Calculated properties

formula & space group & case & functional & D(E) averaged from about 0.4 eV below to about 0.4 eV above EF [states/eV per atom] \\
\hline
SrZnBi2 & I4/mmm & neutral strontium-site vacancy, 32-atom cell & r²SCAN & 0.280 \\